amorphous indium gallium oxide with an atomic In:Ga ratio of 1:2, O atom (bonded to 3 In and 1 Ga; to 2 In and 1 Ga without the defect; 2.83 Å from the defect) at interstitial H (charge -1; as H on metal; nearest metals In at 1.8 Å, In at 1.9 Å, Ga at 2.6 Å, Ga at 3.0 Å and Ga at 3.1 Å)
functional: HSE06 on r2SCAN geometries
remark: such values missed their lab check; a learned potential made the glass; usually not the lowest form at this charge; includes a lasting rearrangement of the glass
quadrupole coupling C_Q of ¹⁷O: 3.20 MHz

4H-SiC in #186, O_i–Ti_Si complex, 4H polytype, charge +1, Cs symmetry, local vibrational mode: the highest of 2, mainly a stretch of C-O
functional: DFT-r2SCAN
harmonic wavenumber: 1203 cm-1
harmonic wavenumber (¹⁸O in place of ¹⁶O at the defect's O): 1174 cm-1
harmonic wavenumber (¹³C in place of ¹²C at a C 1.37 Å from the defect's O): 1178 cm-1

m-HfO2(-111) + 3.1 HF nm⁻² (added to the bare surface), recoil ejection of HfF from the surface, 25.49 eV recoil of HfF as a whole along the outward surface normal, 5 Hf-O bonds to the surface, Hf 2.23 Å below the highest atom, 1.31 nm² cell, 0 K, single trajectory, departing fragment = kicked atoms plus any ligands still attached, minus any atoms that broke away
functional: r2SCAN molecular dynamics
rise of the departing fragment (at 97.3 fs): 3.51 Å
rise of the departing fragment (at 119.8 fs): 4.02 Å
rise of the departing fragment (at 143.8 fs): 4.50 Å
rise of the departing fragment (at 172.3 fs): 5.02 Å
rise of the departing fragment (at 202.3 fs): 5.51 Å
rise of the departing fragment (at 239.8 fs): 6.01 Å

dissociation of TiI4* into TiI3* and I* on the Al-terminated Al3Ti(110) surface precovered with 17.1 Al atoms/nm², lateral cell area: 1.4 nm²
functional: optB88-vdW//rev-vdW-DF2
remark: the same calculation in rev-vdW-DF2 missed its lab check on clean surfaces' barriers; the saddle has no imaginary mode on a rigid slab
energy of the transition state relative to the gas-phase reactant: -1.74 eV
energy of the transition state less that on the clean surface, both relative to the gas: 0.59 eV

polar orthorhombic (Pca21) ZrO2 with N on 1.56% of the anion sites and F on 1.56% of the anion sites, stress-free, Zr32O62NF cell, uniform polarization reversal with the polar and spacer layers swapping roles
functional: r2SCAN+rVV10
remark: not checked against measurements
switching barrier: 54.5 meV per formula unit
energy of the reversed state relative to the start, with the dopants left in place: 25.6 meV per formula unit
spontaneous polarization (half the charge switched along c): 52.6 μC/cm²

amorphous InGaZnO_x (In/Ga/Zn molar ratio 3/1/1), O vacancy holding two H (charge +2)
functional: DFT-r2SCAN
remark: not checked against measurements; a learned potential made the glass; without the cell's charged background, about 0.2 eV higher per unit of positive charge; with the core hole its sign may differ; some sites include a lasting rearrangement of the glass
initial-state O 1s binding-energy shift (averaged over the O other than a hydroxyl's within 4 Å of the defect, relative to the same atoms without it, mean over 8 sites): 0.12 eV
initial-state O 1s binding-energy shift (averaged over the O other than a hydroxyl's within 4 Å of the defect, relative to the same atoms without it, lowest of 8 sites): -0.04 eV
initial-state O 1s binding-energy shift (averaged over the O other than a hydroxyl's within 4 Å of the defect, relative to the same atoms without it, highest of 8 sites): 0.25 eV

single Se atom interacting with a perfect free-standing monolayer of 1H-WSe2
functional: rev-vdW-DF2 on r2SCAN+rVV10 geometries
remark: r2SCAN+rVV10 missed the one such barrier measured; bonds of the sheet break open; new bonds form within the sheet; the top is a crossing of two spin states, not a saddle; changing places with one of the sheet's atoms may be far easier; partly strain, at r2SCAN+rVV10's lattice constant
energy relative to the free atom (at the transition state for passing through): 3.75 eV

amorphous In2O3, O atom (bonded to 3 In; 2.21 Å from the defect) at an O vacancy holding one H (charge +1; as H on metal; the missing O was bonded to 3 In; nearest metals In at 2.1 Å, In at 2.2 Å, In at 2.3 Å, In at 3.1 Å and In at 3.2 Å)
functional: DFT-r2SCAN
remark: not checked against measurements; a learned potential made the glass; without the cell's charged background, about 0.2 eV higher per unit of positive charge; with the core hole its sign may differ
initial-state O 1s binding-energy shift (relative to its element's mean in the defect-free film): 0.05 eV
initial-state O 1s binding-energy shift (relative to the same atom without the defect): 0.10 eV

zinc at a Σ19 [1-10](116) symmetrical tilt grain boundary in body-centered cubic molybdenum, areal solute density 1.63 atoms/nm²
functional: RPBE
remark: the same calculation in r2SCAN missed its lab check
segregation energy from its most stable site in bulk Mo (negative if bound) (most stable site): -0.84 eV

hexagonal La2O3 in P-3m1, interstitial O, net spin 0 μB at charge 0 and 1 μB at charge -1, in a metastable form at charge -1
functional: DFT-r2SCAN
remark: one charge is never the lowest (negative U); depends on the cell's size
mass-weighted displacement ΔQ between the charge states (0/-1): 2.40 amu^½ Å
largest displacement of an atom between the charge states (0/-1): 0.09 Å

gaseous VCl3(NHtBu)⁻, triplet, anion of: (tert-butylamido)trichlorovanadium
functional: ωB97M-V//ωB97X-D3(BJ)
remark: the singlet is spin-contaminated, so the true gap is probably about twice this
electronic energy of the singlet relative to the triplet: 0.52 eV

amorphous gallium zinc oxide with an atomic Ga:Zn ratio of 1:2, O atom (of a hydroxyl; neighbours Zn at 2.04 Å (which has 4 O), Zn at 2.05 Å (4 O), Zn at 2.12 Å (4 O); H at 0.979 Å; 0.98 Å from the defect) at interstitial H (charge +1; as a hydroxyl; nearest metals Zn at 2.3 Å, Zn at 2.4 Å, Ga at 2.5 Å, Zn at 2.5 Å and Zn at 2.5 Å), spectral broadening 1 eV, measured ZnO peak used as the energy calibration standard
functional: r2SCAN with half a core hole
remark: not checked against measurements; a learned potential made the glass
peak cross-section of the O K-edge absorption (the only peak): 1.62 Mb